HSE06 with a spin-orbit shift run on monolayer PbFI stacked on monolayer BiClTe finished: computed bandgap of the bottom layer = 1.337 eV, computed bandgap of the top layer = 2.692 eV
HSE06 with a spin-orbit shift run on monolayer germanium monohydride stacked on monolayer bismuth oxybromide finished: computed bandgap of the bottom layer = 3.008 eV, computed bandgap of the top layer = 1.952 eV
HSE06 with a spin-orbit shift run on monolayer MoSi₂N₄ stacked on monolayer lead iodide finished: computed bandgap of the bottom layer = 2.450 eV, computed bandgap of the top layer = 2.396 eV
HSE06 with a spin-orbit shift run on monolayer bismuth tellurobromide stacked on monolayer WSi₂N₄ (remark: unreliable, as it has next to no gap) finished: computed bandgap of the bottom layer = 2.730 eV, computed bandgap of the top layer = 1.226 eV